With r²SCAN-D4//ωB97X-D3(BJ), we obtain for the gas-phase dissociative ionization e⁻ + SiMe2F(NHSiMe3) → SiMeF(NHSiMe3) + CH3⁺ + 2 e⁻ (remark: not checked against measurements) a thermochemical onset at 0 K of 13.89 eV.
Calculations on a 6-atom Sb cluster on graphene (lowest form found, unreacted with the surface) with rev-vdW-DF2 (remark: the same calculation in r2SCAN+rVV10 missed its lab check) yield a binding energy per atom relative to isolated adatoms (positive = bound) of 2.31 eV, an energy required to detach a single atom from the cluster onto the bare surface as an isolated adatom of 2.84 eV, an E$_{b}$ = (E$_{slab}$ + n E$_{atom}$ − E$_{cluster}$/slab)/n of 2.49 eV, a ΔE of fission into supported clusters of size 4 and 2 of 1.12 eV and a ΔE of fission into supported clusters of size 3 and 3 of 2.62 eV.
Calculations on B2 GaRu (cell and coordinates from the r²SCAN meta-GGA) with DFT (PBEsol) yield an areal ballistic conductance for transport normal to the (001) plane of 1.26 ×10¹⁵ S/m², an areal ballistic conductance for transport normal to the (110) plane of 1.32 ×10¹⁵ S/m² and an areal ballistic conductance for transport normal to the (111) plane of 1.33 ×10¹⁵ S/m².
Calculations on the SnS-type SnTe monolayer (second-lowest form kept from a search in a 2×2 cell, on the polar form's lattice, space group Cmm2) with r²SCAN+rVV10 (remark: not checked against measurements; only roughly relaxed, and may have returned to the polar or another known form) yield a relative energy (polar phase set to zero) of 17.00 meV per 4-atom cell, a magnitude of the electrostatic potential step across it of 0.000 V and a thickness from atomic positions (z$_{max}$ − z$_{min}$) of 3.07 angstrom.
Calculations on a polar o-phase (Pca21) HfO$_{2}$ (011) film with 8 layers of metal ions and vacuum on both sides (P along c, 1 Cl⁻ added to the P+ surface and 1 H⁺ to the P− surface per 37 Å²) with r²SCAN on r²SCAN+rVV10 geometries (remark: not checked against measurements; sensitive to the arrangement of H) yield a ΔE$_{vac}$ (P+ surface minus P− surface) of 2.74 eV.
With r²SCAN+rVV10, we obtain for one Ti atom on substrate-free monolayer 1H-WS$_{2}$ with a W-centred vacancy complex that includes all six S neighbours, three from each face (remark: not checked against measurements; the empty opening is metastable; leaving the opening costs more) a permeation barrier across the sheet, referenced to the landing site of 0.15 eV.
Calculations on gaseous GaMe3(NH3) (name: amminetrimethylgallium) with CCSD(T)//ωB97X-D3(BJ) (remark: not checked against measurements; the ion is at best metastable; a dipole-bound anion wouldn't show in this basis) yield an adiabatic electron affinity (anion is a weakly bound complex of fragments) of -0.62 eV.
With DFT-LDA, we obtain for wurtzite GaN co-doped with Sr (25% of cation sites) and Hf (25% of cation sites) (σ = 0, single SQS configuration, Ga$_{24}$Sr$_{12}$Hf$_{12}$N$_{48}$) (remark: not checked against measurements) a k_t² of 13.0 %.
Calculations on the gas-phase reaction Hf(CH3)2Cp2 + HOSiH2OSiH2OH → Hf(OSiH2OSiH2OH)(CH3)Cp2 + CH4 (second reactant: a molecular model of a pair of neighbouring silanols; surface modeled: silica) with ωB97X-D3(BJ) yield a length of the new hafnium–oxygen bond in the first reaction product of 1.98 angstrom, a Hf–O Mayer bond order in the first product (new bond) of 0.94, a length of the new hydrogen–oxygen bond in the first reaction product of 0.97 angstrom, a H–O Mayer bond order in the first product (new bond) of 0.91, a charge on Hf in the first product from Hirshfeld population analysis of 0.59 e and a distance between the newly bonded H and C atoms in the second product of 1.10 angstrom.
With hybrid DFT (HSE06), we obtain for cation–anion co-doped tetragonal ZrO$_{2}$ (P42/nmc) with La on 12.5% of cation sites and F on 6.25% of anion sites (σ = 0, single SQS configuration, Zr$_{28}$La$_{4}$O$_{60}$F$_{4}$) (remark: not checked against measurements; the tetragonal cell is distorted, and is tetragonal only on average) a shortest lattice parameter of the pseudocubic cell of 5.176 angstrom, an intermediate pseudocubic lattice parameter of 5.176 angstrom and a longest pseudocubic lattice parameter of 5.261 angstrom.
Calculations on one N2 molecule in amorphous HfSiO4 (at one cell's bottleneck, in a ring of 3 Hf, 4 Si and 7 O atoms, centred 1.52 Å from the nearest atom of the undisturbed glass, closest contact N to Hf 2.27 Å, at the transition state) with r²SCAN+rVV10 (remark: a learned potential made the glass) yield a rigid-host harmonic ω$_{max}$ of the guest of 2520 cm-1, an ω$_{harm}$ of the guest (2nd highest mode, fixed host) of 430 cm-1, a 3rd largest harmonic wavenumber of the guest species with the host immobilized of 380 cm-1, a harmonic vibrational frequency of the guest's 4th highest mode with the glass atoms frozen of 240 cm-1 and a harmonic vibrational frequency of the guest's 5th highest mode with the glass atoms frozen of 210 cm-1.
With hybrid DFT (HSE06), we obtain for tetragonal (P42/nmc) ZrO2 with Ba on 9.38% of the cation sites and compensating vacancies on 4.69% of the O sites (stress-free, one quasi-random Zr29Ba3O61 cell) (remark: not checked against measurements; the tetragonal cell is distorted, and is tetragonal only on average) an average ion-clamped dielectric constant ε$_{∞}$ of 4.59.
Calculations on the reaction Cl* + H* → HCl(g) (recombinative desorption) at the two atoms of one dimer (Si-Cl and Si-H) on otherwise H-covered silicon(001)-2×1, strained by +1.5% in-plane (slab model with a 2.44 nm² lateral cell) with HSE06-D3(BJ)//r²SCAN+rVV10 with a ωB97M-V cluster correction (remark: not checked against measurements; a bare dimer is flat rather than buckled in some state; on this stretched face a flat dimer may be lower) yield a reaction energy to the separated products of 3.12 eV.
With hybrid DFT (HSE06), we obtain for extra O atom at an interstitial site near the SiO$_{2}$/Si$_{3}$N$_{4}$ interface (1.9 Å into the amorphous SiO2 from interface 1, bonded to 2 Si at charge +2, bonded to 2 Si at charge -2, Fermi level at the VBM of amorphous Si3N4, against O2 molecules) (remark: one site in one model; includes a wider rearrangement of the stack; the defect moves or rebonds away from this site; not converged with the cell's size; not checked against measurements) an E$_{form}$(q = +2) of -1.97 eV and an E$_{form}$(q = +1) of -1.72 eV.
With B2GP-PLYP-D3(BJ)//ωB97X-D3(BJ), we obtain for e + SiCl$_{2}$ → Cl + SiCl+ + 2e (dissociative ionization, gas phase) (remark: not checked against measurements) a thermochemical onset at 0 K of 11.66 eV.
With LC-ωPBE-D3(BJ)/SMD//B3LYP-D4, we obtain for H$_{3}$O⁺-assisted hydrolysis of Ga(OH)$_{2}$(H$_{2}$O)–PH$_{2}$ (a cluster mimicking GaP) at the Ga–P bond in water (6 extra explicit H2O, [etchant] = 1 M, hydrolysis pathway) (remark: this method missed its lab check; the change with temperature is unreliable; the metal has fewer neighbors than in many solids, so may react far more easily than its film; the metal may hold too few waters; ωB97M-V's barriers on metals are below measured ones) a common logarithm of the transition-state theory (TST) rate per bond per second in 1 molar etchant at 80 °C of 4.2 and a common logarithm of the transition-state theory (TST) rate per bond per second in 1 molar etchant at 160 °C of 5.8.
With HSE06 on r²SCAN geometries, we obtain for an O atom (bonded to 2 In, 1 Ga and 1 Zn; 3.61 Å from the defect) at interstitial H (charge -1; as a hydroxyl; nearest metals Zn at 2.3 Å, Ga at 2.3 Å, In at 2.6 Å, Ga at 2.7 Å and Ga at 3.2 Å) in glassy InGaZnO$_{4}$ (remark: such values missed their lab check; a learned potential made the glass; it may ionize in a larger cell; metals trap two of the electrons, and in HSE06 such forms are almost never as stable as charge +1; includes a lasting rearrangement of the glass) a ¹⁷O quadrupolar coupling constant C_Q of -2.62 MHz.
With DFT (r2SCAN), we obtain for a Ga atom (bonded to 5 O at 1.84 to 1.97 Å) in glassy Ga$_{2}$O$_{3}$ (pristine structure from quench run 1) (remark: such values missed their lab check; a learned potential made the glass) a gallium-71 quadrupolar coupling C_Q of 18.8 MHz and a quadrupolar asymmetry parameter η$_{Q}$ of 0.33.
With rev-vdW-DF2, we obtain for the NH(ads) layer on ZrSi$_{2}$(021) (Si-term., c < a < b) (slab area 0.92 × 10⁻¹⁴ cm² per cell) (remark: not checked against measurements; the surface itself rearranges; at best metastable in rev-vdW-DF2) an average formation energy per adsorbate at a coverage of 18.6 nm⁻², relative to gas-phase NH$_{3}$ and H$_{2}$ of -0.13 eV.
Calculations on the aqueous cleavage of the Si-O bond of Si(OH)2-O in the ring Si(OH)2O(SiH2O)2 (a cluster model of strained SiO2) by water (associative route in pure H₂O, 3 explicit waters in addition to the reactants) with r²SCAN-D4/SMD//B3LYP-D4 (remark: this method missed its lab check; in ωB97M-V/SMD it lies below a neighboring minimum, so is no barrier from that side) yield a G$_{rel}$ of the 2nd TS (2 H transfers, T = 25 °C, zero at isolated reactants) of 63.3 kJ mol⁻¹ and a Gibbs free energy of TS3 (Si-O bond cleavage and H transfer) relative to the separated reactants at 25 °C of 67.8 kJ mol⁻¹.
Calculations on the dissociative attachment process e + NbO$_{2}$Cl → Cl⁻ + NbO$_{2}$ in the gas phase with r²SCAN-D4//ωB97X-D3(BJ) (remark: not checked against measurements) yield a thermochemical onset at 0 K of 1.15 eV.
Calculations on the gas-phase dissociation LaHEt2⁻ → LaHEt⁻ (rearranged) + C2H5 with ωB97M-V//ωB97X-D3(BJ) (remark: not checked against measurements) yield a dissociation energy at 0 K of 2.41 eV.
With HSE06 on r²SCAN geometries, we obtain for a Ga atom (neighbours O at 1.82, 1.82 and 1.88 Å; H at 1.64 Å; nearest metal Zn at 2.80 Å; 1.64 Å from the defect) at an O vacancy holding two H (charge 0; as two H on metals; the missing O was bonded to 2 Ga and 1 Zn; nearest metals Ga at 1.8 Å, Zn at 2.0 Å, Zn at 2.5 Å, Zn at 2.6 Å and Zn at 3.5 Å) in gallium zinc oxide (amorphous, 1 Ga per 2 Zn) (remark: such values missed their lab check; a learned potential made the glass; includes a lasting rearrangement of the glass; the sign means little, as η is near 1) a gallium-71 quadrupolar coupling C_Q of 12.5 MHz and a quadrupolar asymmetry parameter η$_{Q}$ of 0.98.
Calculations on the point defect $\mathrm{Ag_{i}}$ in zinc-blende SiGe (alloy with ordered site occupancies, in the most stable geometry found along its diffusion pathway) with DFT (PBEsol) (remark: not checked against measurements) yield a principal value of the isotropic elastic dipole tensor, P, for q = +1 and E$_{F}$ = E$_{VBM}$ (positive = expansive) of 8.1 eV.